DFT results

When interstitial Ag in monoclinic ZrO2 (P21/c) (with the pure elements as reservoirs) is calculated with rev-vdW-DF2 with HSE06 band edges (remark: a lower state may be missing; not checked against measurements), the formation energy with Fermi level in mid gap is 3.80 eV and the most stable charge with Fermi level in mid gap is 1 e.

We ran hybrid DFT (HSE06) on interstitial N in B4C (Cm) (with the pure elements as reservoirs) (remark: a lower state may be missing; not checked against measurements) and found that its formation energy with Fermi level in mid gap is 1.10 eV, its most stable charge with Fermi level in mid gap is -1 e, its formation energy with Fermi level at valence band top (charge 0) is 1.86 eV and its formation energy with Fermi level at valence band top (charge -1) is 3.00 eV.

When the Sb_Ti defect in tetragonal BTO (with the pure elements as reservoirs) is calculated with rev-vdW-DF2 with HSE06 band edges (remark: the perfect host is probably unstable at 0 K; not checked against measurements), the formation energy with Fermi level in mid gap is 5.06 eV and the most stable charge with Fermi level in mid gap is 1 e.

We ran rev-vdW-DF2 with HSE06 band edges on the Mg_Zn defect in wurtzite zinc oxide (No. 186) (with the pure elements as reservoirs) (remark: not checked against measurements) and found that its formation energy with Fermi level in mid gap is -2.51 eV and its most stable charge with Fermi level in mid gap is 0.00 e.

When Ag on Al's site in α-Al2O3 (R-3c) (with the pure elements as reservoirs) is calculated with r2SCAN with HSE06 band edges (remark: not checked against measurements), the formation energy with Fermi level in mid gap is 9.21 eV and the most stable charge with Fermi level in mid gap is -2 e.

We ran hybrid DFT (HSE06) on the Bi_Ge defect in α-germanium (with the pure elements as reservoirs) (remark: an unsure finite-size correction; not checked against measurements) and found that its formation energy with Fermi level in mid gap is 1.22 eV, its most stable charge with Fermi level in mid gap is 1 e and its formation energy with Fermi level at valence band top (charge +1) is 0.84 eV.

We ran rev-vdW-DF2 with HSE06 band edges on Pt on C's site in 4H-SiC (P63mc) (on the 2a site with 4 Si neighbours at a mean 1.89 Å, with the pure elements as reservoirs) (remark: not converged with the cell's size; not checked against measurements) and found that its formation energy with Fermi level in mid gap is 4.05 eV and its most stable charge with Fermi level in mid gap is 2 e.

When the Ge_Li defect in trigonal lithium niobate (with the pure elements as reservoirs) is calculated with rev-vdW-DF2 with HSE06 band edges (remark: not checked against measurements), the formation energy with Fermi level in mid gap is 0.32 eV and the most stable charge with Fermi level in mid gap is 3 e.

When Ge on Mg's site in MgAl2O4 spinel (Fd-3m) (with the pure elements as reservoirs) is calculated with rev-vdW-DF2 with HSE06 band edges (remark: not checked against measurements), the formation energy with Fermi level in mid gap is 4.12 eV and the most stable charge with Fermi level in mid gap is 2 e.

We ran hybrid DFT (HSE06) on the Znᵢ defect in hexagonal lanthana (No. 164) (with the pure elements as reservoirs) (remark: a lower state may be missing; not checked against measurements) and found that its formation energy with Fermi level in mid gap is 2.38 eV, its most stable charge with Fermi level in mid gap is 2 e, its formation energy with Fermi level at valence band top (charge +2) is -2.89 eV, its formation energy with Fermi level at valence band top (charge 0) is 4.43 eV and its formation energy with Fermi level at valence band top (charge -3) is 18.33 eV.

We ran r2SCAN+rVV10 with HSE06 band edges on B on In's site in In3AlAs4 (P-43m) (an ordered alloy, with the pure elements as reservoirs) (remark: not checked against measurements) and found that its formation energy with Fermi level in mid gap is 2.01 eV and its most stable charge with Fermi level in mid gap is 0.00 e.

When the Zr_Hf defect in hafnia (No. 29) (with the pure elements as reservoirs) is calculated with r2SCAN with HSE06 band edges (remark: not checked against measurements), the formation energy with Fermi level in mid gap is 0.17 eV and the most stable charge with Fermi level in mid gap is 0.00 e.

We ran hybrid DFT (HSE06) on interstitial Ag in zinc-blende InP (F-43m) (with the pure elements as reservoirs) (remark: a lower state may be missing; not checked against measurements) and found that its formation energy with Fermi level in mid gap is 1.24 eV, its most stable charge with Fermi level in mid gap is 1 e and its formation energy with Fermi level at valence band top (charge +1) is 0.53 eV.

When La on Hf's site in HfSiO4 (I41/amd) (with the pure elements as reservoirs) is calculated with hybrid DFT (HSE06) (remark: a hybrid suits this metal reservoir poorly; not checked against measurements), the formation energy with Fermi level in mid gap is 1.72 eV, the most stable charge with Fermi level in mid gap is -1 e, the formation energy with Fermi level at valence band top (charge 0) is 4.90 eV and the formation energy with Fermi level at valence band top (charge -1) is 5.33 eV.

When the Sc_Al defect in cubic aluminum arsenide (with the pure elements as reservoirs) is calculated with hybrid DFT (HSE06) (remark: a hybrid suits this metal reservoir poorly; not checked against measurements), the formation energy with Fermi level in mid gap is -0.43 eV, the most stable charge with Fermi level in mid gap is 0.00 e and the formation energy with Fermi level at valence band top (charge 0) is -0.43 eV.

When the Hf_Dy defect in dysprosia (No. 206) (on the 8a site with 6 O neighbours at a mean 2.28 Å, with the pure elements as reservoirs) is calculated with rev-vdW-DF2 with HSE06 band edges (remark: a lower state may be missing; the guest's 4f shell is frozen; not checked against measurements), the formation energy with Fermi level in mid gap is -0.88 eV and the most stable charge with Fermi level in mid gap is 1 e.

We ran r2SCAN with HSE06 band edges on the Cᵢ defect in zinc-blende aluminum phosphide (with the pure elements as reservoirs) (remark: a lower state may be missing; not checked against measurements) and found that its formation energy with Fermi level in mid gap is 4.32 eV and its most stable charge with Fermi level in mid gap is 0.00 e.

When the Be_Mo defect in 2H-molybdenum disulphide (No. 194) (with the pure elements as reservoirs) is calculated with hybrid DFT (HSE06) (remark: a hybrid suits this metal reservoir poorly; not checked against measurements), the formation energy with Fermi level in mid gap is 4.68 eV, the most stable charge with Fermi level in mid gap is -1 e, the formation energy with Fermi level at valence band top (charge 0) is 5.05 eV, the formation energy with Fermi level at valence band top (charge -1) is 5.41 eV and the formation energy with Fermi level at valence band top (charge -2) is 6.36 eV.

When C on N's site in Si2ON2 (Cmc21) (with the pure elements as reservoirs) is calculated with r2SCAN with HSE06 band edges (remark: not checked against measurements), the formation energy with Fermi level in mid gap is 3.28 eV and the most stable charge with Fermi level in mid gap is -1 e.

We ran rev-vdW-DF2 with HSE06 band edges on the Naᵢ defect in rutile titanium dioxide (with the pure elements as reservoirs) (remark: a lower state may be missing; not checked against measurements) and found that its formation energy with Fermi level in mid gap is -0.05 eV and its most stable charge with Fermi level in mid gap is 1 e.

When the Hf_Si defect in β-silicon nitride (with the pure elements as reservoirs) is calculated with rev-vdW-DF2 with HSE06 band edges (remark: not checked against measurements), the formation energy with Fermi level in mid gap is 0.79 eV and the most stable charge with Fermi level in mid gap is 0.00 e.

We ran rev-vdW-DF2 with HSE06 band edges on the Y_Al defect in 2H-aluminum nitride (with the pure elements as reservoirs) (remark: not converged with the cell's size; not checked against measurements) and found that its formation energy with Fermi level in mid gap is 1.53 eV and its most stable charge with Fermi level in mid gap is 0.00 e.

We ran r2SCAN+rVV10 with HSE06 band edges on interstitial W in wurtzite CdS (P63mc) (with the pure elements as reservoirs) (remark: a lower state may be missing; an unsure finite-size correction; not checked against measurements) and found that its formation energy with Fermi level in mid gap is 3.88 eV and its most stable charge with Fermi level in mid gap is 3 e.

When the Ta_In defect in indium gallium zinc oxide (No. 160) (with the pure elements as reservoirs) is calculated with rev-vdW-DF2 with HSE06 band edges (remark: not checked against measurements), the formation energy with Fermi level in mid gap is -4.97 eV and the most stable charge with Fermi level in mid gap is 2 e.